Within DFT-r2SCAN, cubic HfTiRh$_2$ (space group Fm-3m) is found to have a wavelength (dip in reflectance) of 570 nm and a reflectance (dip in reflectance) of 31 %.

Within DFT-r2SCAN, tetragonal Ba$_2$AgO$_2$F$_2$ (space group I4/mmm) is found to have a wavelength (dip in reflectance) of 490 nm and a reflectance (dip in reflectance) of 4 %.